DFT results

Compound	Space group	System	Theory	Lowest q = 0 optical phonon frequency ν_opt (minus sign if imaginary) [cm-1]
ZrBaO2Se	P4/mmm, #123	at 5 GPa	DFT-r2SCAN	-121.5
niobium oxide diiodide	C2, #5	-2% uniaxial strain along [001]	MACE-MPA-0+D3(BJ) (machine-learned potential)	45.45